formula & symmetry & system & method & remark & substitutional energy [eV] \\
\hline
ilmenite-type LiNbO3 & - & Re substituting for Nb (Re_Nb), 1 in every 8 substituted & HSE06 & doubtful: it includes the strain energy of another functional's geometry & 5.9 \\
Zn15In & P-6m2 & Au substituting for Zn (site 3 of 5), 1 in 45 & r2SCAN+SOC & doubtful: it includes the strain energy of another functional's geometry & -0.6 \\
hexagonal LiO & P63/mmc & W substituting for Li (site 2 of 2), 1 in 16 & r²SCAN & - & -6.1 \\
WMoSe2Te2 & P-3m1 & vanadium substituting for W, 1 in every 6 substituted & r2SCAN+rVV10 & - & -0.5 \\
MgPb3S2Se2 & R3m & Ge substituting for Pb (Ge_Pb) (next to 6 S), 1 in every 12 substituted & GGA-PBEsol & - & 0.8 \\
MgCdZnSe3 & P3m1 & As substituting for Se (As_Se) (next to 1 Cd and 3 Mg), 1 in every 12 substituted & HSE06 & doubtful: it includes the strain energy of another functional's geometry & 3.0 \\
Ba2RuZnN & P4/mmm & F substituting for N (F_N), 1 in every 6 substituted & HSE06 & - & -2.5 \\
La6Sn2NO & Fm-3m & C substituting for O (C_O), 1 in every 4 substituted & GGA-PBEsol & - & 5.8 \\
Sr5Ga5Bi & P-6m2 & Pb substituting for Bi (Pb_Bi), 1 in every 4 substituted & SG4 & doubtful: it includes the strain energy of another functional's geometry & 0.6 \\
AgHg2GaS4 & I-42m & Cd substituting for Ag (Cd_Ag), 1 in every 4 substituted & LDA & doubtful: it includes the strain energy of another functional's geometry & -0.2 \\
Sc3ZnO & P63/m & C substituting for O (C_O), 1 in every 6 substituted & HSE06 & doubtful & 4.2 \\
CuBC4N4 & P-43m & Br substituting for N (Br_N), 1 in every 16 substituted & LDA & doubtful: it includes the strain energy of another functional's geometry & 3.5 \\